When a palladium-for-titanium substitution (PdTi) in rutile titania in P42/mnm, no. 136 (charge -1, spin 1/2, about D2h symmetry, nucleus: Ti with 6 O at 1.87 to 2.00 Å, 3.58 Å from the atom with the most spin, mean of 4 alike) is calculated with PBEsol on HSE06 geometries (remark: hardly checked against measurements for such a metal), the ⁴⁷Ti isotropic hyperfine coupling constant is 2.43 MHz and the axial component of the ⁴⁷Ti hyperfine tensor, (A∥ − a_iso)/2 is 0.94 MHz.